First-principles data

Within r2SCAN meta-GGA, Ca4Ni6O13 (calcium nickel oxide) (Fmm2, orthorhombic) is found to have a magnetic moment of 0.00 μB/atom. B2 PdMn (Pm-3m) (+3% biaxial strain in the (110) plane) was studied in PW91+SOC, where its magnetic moment equals 0.00 μB/atom. Within PBE+U, Gd2CdO2Se2 (P4_2/nmc, tetragonal) is found to have a magnetic moment of 0.00 μB/atom. Within r2SCAN meta-GGA, BaMn5O7 (barium manganese oxide) (P6_3mc, hexagonal) is found to have a magnetic moment of 1.77 μB/atom.